First-principles data

formula, case, method, remark, free energy of the product complex with respect to the isolated reactants at 25 °C [kJ mol⁻¹]
F⁻-induced Si–Si bond scission in the silicon model cluster Si(OH)3–SiH3 in water, "2 further explicit waters, etchant at 1 mol/L, associative path", ωB97M-V/SMD//B3LYP-D4, this method missed its lab check, -94.0
cleavage of the Si–O bond by aqueous HF2⁻ in the Si(OSiH3)3-OH cluster model of SiO2, "3 further explicit waters, etchant at 1 mol/L, associative path", ωB97M-V/C-PCM//B3LYP-D4, this method missed its lab check, 5.3
Ti–O bond cleavage by HCl in the titanium silicate cluster model Ti(OH)3-OSi(OH)3 in aqueous solution, "3 further explicit waters, etchant at 1 mol/L, its parts already together, a path on which the metal first binds the new group", LC-ωPBE-D3(BJ)/SMD//B3LYP-D4, "this method missed its lab check; includes the metal's uptake of water; the metal may hold too few waters; forms with a further bridge, which can be much lower, were left out", 11.9
combined attack of HF and H3O⁺ on a Si(OH)3-NHBH2 cluster representing SiBN with Si–N bond rupture in aqueous medium, "3 further explicit waters, etchant at 1 mol/L, its parts already together, associative path", ωB97M-V/SMD//B3LYP-D4, this method missed its lab check, -46.4
Ge-Si bond breaking by F⁻(aq) in SiGe modeled as a Ge(OH)3-SiH3 cluster, "3 further explicit waters, etchant at 1 mol/L, associative path", DLPNO-CCSD(T)/CBS//B3LYP-D4 plus ωB97M-V/SMD solvation, this method missed its lab check, 8.0
Si-N cleavage reaction in silicon nitride wet etching by aqueous OH⁻ (model cluster Si(NH2)2F-NHSiH3), "2 further explicit waters, etchant at 1 mol/L, associative path", LC-ωPBE-D3(BJ)/SMD//B3LYP-D4, this method missed its lab check, -28.2
Si–O bond cleavage in SiF3-OPO(OH)2 (a cluster model of phosphosilicate glass) by HF2⁻ in aqueous solution, "3 further explicit waters, etchant at 1 mol/L, associative path", ωB97M-V/SMD//B3LYP-D4, this method missed its lab check, -106.7
the aqueous cleavage of the Si-N bond of Si(NH2)2F-NHSiH3 (a cluster model of silicon nitride) by acid hydrolysis with H3O⁺, "6 further explicit waters, etchant at 1 mol/L, associative path", PBE0-D3(BJ)/SMD//B3LYP-D4, this method missed its lab check, -95.2
Si–N bond cleavage by HF2⁻ at Si(OH)2-NH in the Si(OH)2NH(SiH2NH)3 ring (silicon nitride cluster model) in aqueous solution, "3 further explicit waters, etchant at 1 mol/L, associative path", r2SCAN-D4/SMD//B3LYP-D4, this method missed its lab check, -36.6
"aqueous reaction Si(NHSiH3)(OSiH3)(OH)-NHSiH3 + H3O⁺ (acid hydrolysis of the Si-N bond, silicon oxynitride cluster model)", "3 further explicit waters, etchant at 1 mol/L, associative path", ωB97M-V/SMD//B3LYP-D4, this method missed its lab check, -24.5
the aqueous cleavage of the Si-N bond of Si(NHSiH3)2(NH2)-NHSiH3 (a cluster model of silicon nitride) by H3PO4, "3 further explicit waters, etchant at 1 mol/L, associative path", LC-ωPBE-D3(BJ)/SMD//B3LYP-D4, this method missed its lab check, -62.0
the aqueous oxidation of the Ge-Si bond of Ge(SiH3)2(OH)-SiH3 (a cluster model of SiGe) by HO2⁻, "3 further explicit waters, etchant at 1 mol/L, multistep oxidation", PBE0-D3(BJ)/SMD//B3LYP-D4, this method missed its lab check, -424.8
aqueous cleavage of the Si-N bond of Si(NH2)3-NHSiH3 (a cluster model of silicon nitride) by H2O2 (keeping its O-O bond), "3 further explicit waters, etchant at 1 mol/L, associative path", ωB97M-V/C-PCM//B3LYP-D4, this method missed its lab check, -29.3
the aqueous cleavage of the Si-O bond of Si(OH)3-OH by H3PO4, "3 further explicit waters, etchant at 1 mol/L, associative path", ωB97M-V/SMD//B3LYP-D4, this method missed its lab check, 13.5
aqueous cleavage of the Si-Si bond of Si(SiH3)(PH2)(OH)-SiH3 (a cluster model of silicon with phosphorus) by OH⁻, "3 further explicit waters, etchant at 1 mol/L, associative path", r2SCAN-D4/SMD//B3LYP-D4, this method missed its lab check, -102.2
water-induced Si–Cl scission in SiCl3-Cl under aqueous conditions, "3 further explicit waters, in pure water, associative path", LC-ωPBE-D3(BJ)/SMD//B3LYP-D4, this method missed its lab check, -30.9
cleavage of the Zr–O bond by aqueous HF2⁻ in the Zr(OH)2F-OZr(OH)3 cluster model of ZrO2, "3 further explicit waters, etchant at 1 mol/L, a path on which the metal first binds the new group", ωB97M-V/C-PCM//B3LYP-D4, "this method missed its lab check; includes the metal's uptake of water; the metal may hold too few waters; forms with a further bridge, which can be much lower, were left out", -204.9
the aqueous cleavage of the Ge-O bond of GeCl2(OH)-OGeH3 (a cluster model of GeO2) by acid hydrolysis with H3O⁺, "3 further explicit waters, etchant at 1 mol/L, associative path", r2SCAN-D4/SMD//B3LYP-D4, this method missed its lab check, 32.6
aqueous cleavage of the Si-Si bond of SiH3-SiH3 (a cluster model of silicon) by F⁻ with NH4⁺, "3 further explicit waters, etchant at 1 mol/L, its parts already together, associative path", r2SCAN-D4/SMD//B3LYP-D4, this method missed its lab check, -28.9
acid hydrolysis of the P-O bond in PH(O)(OCH2CH3)-OCH2CH3 by aqueous H3O⁺, "3 further explicit waters, etchant at 1 mol/L, associative path", ωB97M-V/C-PCM//B3LYP-D4, "this method missed its lab check; a structure keeps a stray imaginary mode; probably too high, as the hydronium must stay beside the bond", 20.9
H2SO4-mediated Si–O bond hydrolysis in Si(OH)F2–OSiH3 (SiO2 cluster model) in water, "3 further explicit waters, etchant at 1 mol/L, its parts already together, associative path", PBE0-D3(BJ)/SMD//B3LYP-D4, this method missed its lab check, 29.3
breaking of the silicon-silicon bond in SiH2(SiH3)-SiH3 (a molecular model of silicon) by the NH2O⁻ ion in water, "3 further explicit waters, etchant at 1 mol/L, associative path", ωB97M-V/SMD//B3LYP-D4, this method missed its lab check, -66.5
Ge–H bond-breaking reaction between the OH⁻ anion and the Ge model cluster GeH(GeH3)(OH)-H with water as solvent, "3 further explicit waters, etchant at 1 mol/L, associative path", PBE0-D3(BJ)/SMD//B3LYP-D4, this method missed its lab check, 5.5
breaking of the silicon-silicon bond in Si(SiH3)(OH)F-SiH3 (a molecular model of silicon) by the HF2⁻ ion in water, "3 further explicit waters, etchant at 1 mol/L, associative path", LC-ωPBE-D3(BJ)/SMD//B3LYP-D4, this method missed its lab check, -112.3
aqueous cleavage of the Si-O bond of SiF3-OB(OH)3⁻ (a cluster model of borosilicate glass) by water, "3 further explicit waters, in pure water, associative path", PBE0-D3(BJ)/SMD//B3LYP-D4, this method missed its lab check, -0.1
NH4⁺-assisted cleavage by F⁻ of the Si–Ge bond in a Si(GeH3)(OH)2-GeH3 cluster representing SiGe in water, "3 further explicit waters, etchant at 1 mol/L, its parts already together, associative path", r2SCAN-D4/SMD//B3LYP-D4, this method missed its lab check, -78.3
N(CH3)4⁺-assisted Ge–Si cleavage by aqueous OH⁻ in the Ge(SiH3)(OH)2-SiH3 model of SiGe, "3 further explicit waters, etchant at 1 mol/L, its parts already together, associative path", r2SCAN-D4/SMD//B3LYP-D4, this method missed its lab check, -23.3
"reaction Si(OH)3-OTi(OH)3 + H3PO4 (aqueous Si–O cleavage, Ti silicate cluster model)", "3 further explicit waters, etchant at 1 mol/L, associative path", r2SCAN-D4/SMD//B3LYP-D4, "this method missed its lab check; includes the metal's uptake of water; the metal may hold too few waters; forms with a further bridge, which can be much lower, were left out", 11.7
aqueous-phase Si–N bond breaking by HF in silicon nitride modeled by the Si(OH)2F-NHSiH3 cluster, "3 further explicit waters, etchant at 1 mol/L, associative path", LC-ωPBE-D3(BJ)/SMD//B3LYP-D4, this method missed its lab check, -36.0
the aqueous cleavage of the In-P bond of InCl2(H2O)-PH2 (a cluster model of InP) by HBr, "3 further explicit waters, etchant at 1 mol/L, its parts already together, a path on which the metal first binds the new group", ωB97M-V/SMD//B3LYP-D4, this method missed its lab check; includes the metal's uptake of water; the metal may hold too few waters, -34.3
Ti-N cleavage by aqueous HF2⁻ etchant on surface-oxidized Ti nitride (surface cluster model Ti(OH)3-NH2), "3 further explicit waters, etchant at 1 mol/L, a path on which the metal first binds the new group", LC-ωPBE-D3(BJ)/SMD//B3LYP-D4, this method missed its lab check; includes the metal's uptake of water; the metal may hold too few waters, -43.4
Si–N scission reaction between F⁻ and a water-solvated silicon nitride cluster (SiF3-NH2), "3 further explicit waters, etchant at 1 mol/L, associative path", r2SCAN-D4/SMD//B3LYP-D4, this method missed its lab check, -64.5